compound  space group  method  ΔEf [eV atom⁻¹]
Na11Zr24N36  P-31m  r2SCAN meta-GGA  -1.6